compound & space group & system & method & remark & E_form [eV] \\
\hline
C1 Ge3 Si3 Sn1 & Pmm2, no. 25 & neutral germanium-site vacancy (V(Ge)) (next to 2 Si and 2 Sn), 32-atom cell, chemical potentials of the pure elements & PET-OMat-S (machine-learned potential) & - & 0.2 \\
Mg4Sc5Au & P4/mmm & neutral Sc vacancy (site 1 of 3), 40-atom cell, from the pure elements & hybrid DFT (HSE06) & doubtful: it includes the strain energy of another functional's geometry & 1.6 \\
Pt2Se3Te & P3m1 & neutral Pt vacancy (site 2 of 4), 36-atom cell, from the pure elements & rVV10 & - & 1.9 \\
FrRbSb3 & Fmmm & neutral Sb vacancy (site 1 of 2), 30-atom cell, from the pure elements & mBEEF & - & 1.4 \\
Rh4Co & I4/m & neutral Co-on-Rh antisite, 30-atom cell, Co-rich & DFT (r2SCAN) & doubtful & 0.1 \\
In2 S4 Te1 & I4/m, no. 87 & neutral sulfur-site vacancy (V(S)), 28-atom cell, chemical potentials of the pure elements & SCAN & doubtful: it includes the strain energy of another functional's geometry & 1.7 \\
Ge15 Si1 & Fmm2, no. 42 & neutral germanium-site vacancy (V(Ge)) (site 2 of 5), germanium-rich, 32 atoms/cell & DFT (PBEsol) & doubtful & 2.3 \\
Al1 La1 Zn1 & C2/m, no. 12 & neutral carbon interstitial (C(i)), 24-atom cell, chemical potentials of the pure elements & DFT (r2SCAN) & - & 0.9 \\